DFT results

crystal	symmetry	theory	E_f [eV/atom]	experiment
CoMnFeOsO6	R3	r²SCAN+U	-1.51	-
GaSeBr	P2_1/c	r²SCAN+rVV10	-0.82	-
NaBaFe2O6	P4/mmm	r2SCAN	-1.75	-
Ca3Fe3O8	P2/m	r²SCAN+U	-2.34	-
barium tungstate (BaWO4)	P3_121	PBE	-2.60	BaWO4 (I41/a): formation enthalpy = -407.7 kcal/mol (298 K)
potassium arsenide (K3As)	P6_3/mmc	r2SCAN	-0.46	formation enthalpy = -186.2 kJ/mol (298 K)
Hf4Nb2O13	Ima2	HSE06	-3.28	-
RhAs	Pnma	r²SCAN+rVV10	-0.54	-
kotoite-type cobalt orthoborate	-	r²SCAN+U+rVV10	-1.90	-
CsOs2O6	Fd-3m	PBE	-1.24	-
niobium tin carbide MAX phase	-	r2SCAN	-0.48	-
CaHg(CO3)2	R-3	r2SCAN	-1.73	-